hexagonal GaN, carbon–magnesium defect pair (C_Ga–Mg_Ga)
functional: HSE06 hybrid DFT
net spin moment at charge +1: 1 μ_B
net spin moment at charge 0: 0 μ_B

monoclinic ZrO2, magnesium–tantalum defect pair (Mg_Zr–Ta_Zr)
functional: HSE06 hybrid DFT
net spin moment at charge -1: 0 μ_B
net spin moment at charge -2: 1 μ_B

α-quartz SiO2 (space group P3_221), fluorine interstitial
functional: HSE06 hybrid DFT
remark: F_i can rearrange into a lower defect
net spin moment at charge 0: 1 μ_B
net spin moment at charge -1: 0 μ_B

ferroelectric orthorhombic HfO2, scandium–strontium defect pair (Sc_Hf–Sr_Hf)
functional: HSE06 hybrid DFT
net spin moment at charge 0: 1 μ_B
net spin moment at charge -1: 0 μ_B
net spin moment at charge -3: 0 μ_B

anatase (TiO2), magnesium–magnesium defect pair (Mg_Ti–Mg_Ti)
functional: HSE06 hybrid DFT
remark: the host may rearrange around Mg_Ti–Mg_Ti(0); another spin is within 0.1 eV
net spin moment at charge 0: 2 μ_B

monoclinic ordered Hf0.5Zr0.5O2 (space group Pc), gallium–tantalum defect pair (Ga_Hf–Ta_Hf), an ordered alloy
functional: HSE06 hybrid DFT
remark: the host may rearrange around Ga_Hf–Ta_Hf(+2)
net spin moment at charge +2: 2 μ_B

hafnon (HfSiO4), aluminum–boron defect pair (Al_Si–B_Si)
functional: HSE06 hybrid DFT
remark: the host may rearrange around Al_Si–B_Si(+1); Al_Si–B_Si can rearrange into a lower defect
net spin moment at charge +1: 1 μ_B

cubic GaAs, gallium–oxygen defect pair (Ga_As–O_As)
functional: HSE06 hybrid DFT
net spin moment at charge 0: 1 μ_B
net spin moment at charge -1: 0 μ_B

wurtzite AlN (space group P63mc), Zn on Al's site next to a vacancy of Al
functional: HSE06 hybrid DFT
remark: Zn_Al–v_Al(+1) can rearrange into a lower defect; Zn_Al–v_Al can rearrange into a lower defect; another spin is within 0.1 eV
net spin moment at charge +1: 3 μ_B

4H-SiC (space group P63mc), C on Si's site next to a vacancy of Si
functional: HSE06 hybrid DFT
remark: C_Si–v_Si can rearrange into a lower defect
net spin moment at charge -3: 1 μ_B

β-Ga2O3, indium–lithium defect pair (In_Ga–Li_Ga)
functional: HSE06 hybrid DFT
remark: the host may rearrange around In_Ga–Li_Ga(+2)
net spin moment at charge +2: 2 μ_B

monoclinic InGaZnO4 (space group P2/m), gallium-site silicon, an ordered alloy
functional: HSE06 hybrid DFT
net spin moment at charge +1: 0 μ_B

sinoite (Si2N2O), fluorine–vacancy defect pair (F_O–Vac_N)
functional: HSE06 hybrid DFT
remark: F_O–v_N(0) can rearrange into a lower defect; F_O–v_N can rearrange into a lower defect
net spin moment at charge 0: 0 μ_B

alpha-quartz GeO2, phosphorus–silicon defect pair (P_Ge–Si_Ge)
functional: HSE06 hybrid DFT
remark: P_Ge–Si_Ge(-1) has rearranged away from the named sites; the host may rearrange around P_Ge–Si_Ge(-1)
net spin moment at charge -1: 0 μ_B

α-Al2O3 (space group R-3c), Mg on Al's site next to a vacancy of Al
functional: HSE06 hybrid DFT
remark: Mg_Al–v_Al(0) can rearrange into a lower defect; Mg_Al–v_Al can rearrange into a lower defect
net spin moment at charge 0: 2 μ_B

wurtzite ZnO (space group P63mc), Ag on Zn's site next to interstitial H
functional: HSE06 hybrid DFT
net spin moment at charge +1: 1 μ_B
net spin moment at charge 0: 0 μ_B

h-BN, carbon–magnesium defect pair (C_B–Mg_B)
functional: HSE06 hybrid DFT
remark: C_B–Mg_B(-2) has rearranged away from the named sites
net spin moment at charge -2: 0 μ_B

diamond cubic Si (space group Fd-3m), antimony–nitrogen defect pair (Sb_Si–N_i)
functional: HSE06 hybrid DFT
net spin moment at charge +2: 0 μ_B
net spin moment at charge +1: 1 μ_B
net spin moment at charge 0: 0 μ_B